According to r²SCAN, RuVNb (P4/nmm) has an occupation n_4d per Nb atom of 4.2, a DOS-weighted average of E − EF over occupied Nb 4d states of -1.96 eV, an occupation n_3d per V atom of 3.9, a DOS-weighted average of E − EF over occupied V 3d states of -2.42 eV, an occupation n_4d per Ru atom of 7.3 and a DOS-weighted average of E − EF over occupied Ru 4d states of -3.17 eV. At the r²SCAN level, GaPO4 (C2221) shows an occupation n_4s per Ga atom of 0.5, a band center ε_4s − E_VBM of occupied Ga states of -7.12 eV, an occupation n_4p per Ga atom of 0.8, a band center ε_4p − E_VBM of occupied Ga states of -4.36 eV, an occupation n_3p per P atom of 1.0 and a band center ε_3p − E_VBM of occupied P states of -4.77 eV. At the r2SCAN+rVV10 level, C₁₀H₁₈CaCl₂N₂O₄ (P2₁/c) shows an occupation n_2p per C atom of 2.7, a band center ε_2p − E_VBM of occupied C states of -4.49 eV, an occupation n_2p per O atom of 4.8, a band center ε_2p − E_VBM of occupied O states of -2.50 eV, an occupation n_2p per N atom of 3.6 and a band center ε_2p − E_VBM of occupied N states of -6.68 eV. According to r²SCAN, Cs2KGdF6 (I4/m) has an occupation n_5p per Cs atom of 5.9, a band center ε_5p − E_VBM of occupied Cs states of -5.34 eV, an occupation n_3p per K atom of 6.0, a band center ε_3p − E_VBM of occupied K states of -9.69 eV, an occupation n_5d per Gd atom of 1.0 and a band center ε_5d − E_VBM of occupied Gd states of -1.96 eV. At the r²SCAN level, InZr3S6 (P21/m) shows an occupation n_5s per In atom of 1.8, a DOS-weighted average of E − EF over occupied In 5s states of -3.65 eV, an occupation n_5p per In atom of 1.0, an occupation n_4d per Zr atom of 2.7, an occupation n_3p per S atom of 4.6 and a DOS-weighted average of E − EF over occupied S 3p states of -4.15 eV. At the r²SCAN level, AuPd₅Mg₂ (I4/mmm) shows an occupation n_4d per Pd atom of 9.5, a DOS-weighted average of E − EF over occupied Pd 4d states of -2.44 eV, an occupation n_5d per Au atom of 9.8 and a DOS-weighted average of E − EF over occupied Au 5d states of -4.49 eV. According to r2SCAN+rVV10, RhCs₂OCl₅ (Cmcm) has an occupation n_3p per Cl atom of 5.5 and a band center ε_3p − E_VBM of occupied Cl states of -1.40 eV. At the r²SCAN level, AgZnIn3 (P21/m) shows an occupation n_4d per Ag atom of 9.8, a DOS-weighted average of E − EF over occupied Ag 4d states of -5.22 eV, an occupation n_3d per Zn atom of 10, a DOS-weighted average of E − EF over occupied Zn 3d states of -7.84 eV, an occupation n_5s per In atom of 1.3 and a DOS-weighted average of E − EF over occupied In 5s states of -5.09 eV. According to r²SCAN, CuVSb (P4/nmm) has an occupation n_5p per Sb atom of 3.8 and a DOS-weighted average of E − EF over occupied Sb 5p states of -3.59 eV. At the r²SCAN level, In₃AuBa₂ (Cm) shows an occupation n_5p per Ba atom of 5.9, a DOS-weighted average of E − EF over occupied Ba 5p states of -13.99 eV, an occupation n_5d per Au atom of 9.7, a DOS-weighted average of E − EF over occupied Au 5d states of -4.27 eV, an occupation n_5s per In atom of 1.4 and a DOS-weighted average of E − EF over occupied In 5s states of -5.37 eV. According to r²SCAN, InCeOSe₂ (P4/nmm) has an occupation n_5p per In atom of 1.1, a DOS-weighted average of E − EF over occupied In 5p states of -3.90 eV, an occupation n_2p per O atom of 4.7, a DOS-weighted average of E − EF over occupied O 2p states of -4.36 eV, an occupation n_4p per Se atom of 4.5 and a DOS-weighted average of E − EF over occupied Se 4p states of -3.02 eV. At the r2SCAN+U level, AgCuZnF6 (C2/c) shows an occupation n_2p per F atom of 5.7 and a band center ε_2p − E_VBM of occupied F states of -3.27 eV.